Computed values

Formula & Case & Theory & Volume per cation [Å³] \\
\hline
antipolar HfO2 (orthorhombic, Pbca, No. 61) with cation-site occupancies of 3.12% Al and 3.12% Y and a compensating O-site vacancy fraction of 1.56% & stress-free, one quasi-random Hf30AlYO63 cell & r2SCAN+rVV10 & 32.94 \\